Calculated properties

PdNiSi2 in Pmn21, on the lattice of CoNiSi2 by DFT (r2SCAN) => electron-phonon coupling constant λ 0.317, electron mean free path at 300 K 11.40 nm